DFT results

gaseous BS⁺ (triplet, cation of: boron monosulfide) was studied in ωB97X-D3(BJ), where its boron–sulfur distance equals 1.703 Å.